First-principles data

We ran r2SCAN on S replacing As (S_As) in Al₃N₂As [#8] (1 in 5) and found that its density of states within about 0.4 eV of the Fermi level is 0.081 states/eV per atom.

We ran PBEsol on Pd replacing Ni (Pd_Ni) (next to 4 Co, 4 Fe and 4 Ni) in MnFeCo₃Ni₃ [#99] (8.33% Pd) and found that its density of states within about 0.4 eV of the Fermi level is 1.241 states/eV per atom, its spin polarisation near the Fermi level is -3.81 %, its net spin moment of the cell is 43.21 μB and its largest spin moment on one atom is 2.694 μB.

We ran PBEsol on Rh₃Co₂Ru₇ [#189] and found that its density of states within about 0.4 eV of the Fermi level is 1.098 states/eV per atom, its spin polarisation near the Fermi level is 1.69 %, its largest spin moment on one atom is 0.512 μB and its energy of mixing from RhCo3 and RhRu3 in the P-6m2 structure is 48.58 meV/atom.

We ran LDA on Hf2CN [P4/mmm] and found that its density of states within about 0.4 eV of the Fermi level is 0.220 states/eV per atom and its energy of mixing from HfN and HfC in the Fm-3m structure is -59.06 meV/atom.